According to r2SCAN, a substitutional Sb at the Si dangling-bond site (three N neighbours) near the interface between Si3N4 and the polar faces of Al0.25Ga0.75N (depth 5.1 Å in a-Si3N4 from interface 2 with the N face (000-1) of Al0.25Ga0.75N) (remark: one site in one model; shallow levels aren't counted; its depth differs with its charge) has a stable charge with the Fermi level at the VBM of Al0.25Ga0.75N of 1 e and a stable charge with the Fermi level at the CBM of Al0.25Ga0.75N of -1 e.

According to HISS, an N vacancy with added 2 F near the interface of SiO2 on the polar faces of Al0.25Ga0.75N (1.3 Å into the Al0.25Ga0.75N from interface 1, the metal face, (0001), of Al0.25Ga0.75N against SiO2) (remark: one site in one model; shallow levels aren't counted; includes a wider rearrangement of the stack; the defect moves or rebonds away from this site; its depth differs with its charge) has a stable charge with the Fermi level at the VBM of Al0.25Ga0.75N of 1 e and a stable charge with the Fermi level at the CBM of Al0.25Ga0.75N of -2 e.